## TiMo5Sb2 (P-4m2)
HSEsol results
density of states within about 0.2 eV of the Fermi level: 0.407 states/eV per atom